Calculated properties

When triclinic Rb₃₂ThTi₇O₃₂ (rubidium thorium titanium oxide) (P1, no. 1) is calculated with r2SCANh, the density is 4.04 g cm⁻³ and the energy above the convex hull of competing phases is 10 meV per atom.